DFT results

formula & space group & theory & remark & result \\
\hline
monoclinic Y₄AlGaN₆ & No. 12 & r2SCAN meta-GGA & - & density 5.745 g/cm³; mean distance to the nearest neighbour 2.229 Å; lattice constant a 5.847 Å; lattice constant b 9.767 Å; lattice constant c 5.849 Å; β of the conventional cell 111.8 ° \\
monoclinic Cs₂TlInBr₄ & No. 10 & r2SCAN meta-GGA & - & density 4.413 g/cm³; mean distance to the nearest neighbour 3.436 Å; lattice constant a 8.516 Å; lattice constant b 4.950 Å; lattice constant c 8.572 Å; β of the conventional cell 109.6 ° \\
PtCu3 & P63/mmc & r2SCAN meta-GGA & - & density 12.77 g/cm³; mean distance to the nearest neighbour 2.576 Å; lattice constant a 5.223 Å; lattice constant c 4.245 Å; shortest distance from Pt to another atom 2.612 Å \\
hexagonal Cd₂Al & No. 189 & DFT (PBEsol) & - & density 6.878 g/cm³; mean distance to the nearest neighbour 2.839 Å; lattice constant a 8.613 Å; lattice constant c 2.839 Å; mean distance from the Cd site to its first shell of neighbours 3.108 Å \\
tetragonal ZnSc₂SnN₄ & No. 82 & r2SCAN meta-GGA & - & density 4.904 g/cm³; mean distance to the nearest neighbour 2.081 Å; lattice constant a 4.810 Å; lattice constant c 9.660 Å; mean distance from the Sc site to its 4 nearest neighbours 2.094 Å \\
orthorhombic GaAlAsN & No. 26 & r2SCAN meta-GGA & - & density 4.838 g/cm³; mean distance to the nearest neighbour 2.079 Å; lattice constant a 3.535 Å; lattice constant b 6.192 Å; lattice constant c 5.820 Å; mean distance from the N site to its 4 nearest neighbours 1.988 Å \\
Sr2AuP & Fm-3m & r2SCAN meta-GGA & doubtful: two programs disagree under PBEsol & density 6.302 g/cm³ \\
SbGaPAs & R3m & r2SCAN meta-GGA & - & density 4.367 g/cm³; mean distance to the nearest neighbour 2.486 Å; lattice constant a 3.894 Å; lattice constant c 51.67 Å; mean distance from the Sb site to its 4 nearest neighbours 2.964 Å \\